Calculated properties

SiMe3(NMe2) adsorbed on Pt(111), with a quarter layer of O in fcc hollows (2×2), coverage 0.94 per nm², intact
functional: r2SCAN+rVV10
shortest H-Pt bond length between adsorbate and surface: 1.79 Å
largest Δd(C-H) on adsorption: 0.123 Å
largest Δd(C-N) on adsorption: -0.067 Å
largest Δd(Si-N) on adsorption: 0.042 Å